Calculated properties

| Compound | System | Theory | Remark | Result |
|---|---|---|---|---|
| Pca2_1 ZrO2 (011) slab in vacuum (6 cation layers) | c as the polar axis, uptake of 3 H2O per surface plus transfer of 1 H⁺ from the positive to the negative surface, cell area 38 Å² | LDA on r2SCAN+rVV10 geometries | not checked against measurements; the bare film is only metastable | reaction energy ΔE_rxn for H2O uptake (per cell, bare-film reference, negative if downhill) -11.377 eV |
| isolated slab with 6 metal-atom layers built from bulk P42/nmc Hf0.5Zr0.5O2 in the (110) orientation | indices in the a, b, c = 3.6, 3.6, 5.2 Å setting, Hf/Zr alternating plane by plane, after adsorption of 3 H2O per side per 26 Å² cell | r2SCAN on r2SCAN+rVV10 geometries | the same calculation in r2SCAN+rVV10 missed its lab check; the bare film is only metastable | energy of adsorption on the initially bare film, per H2O (negative when energetically favoured) -1.373 eV |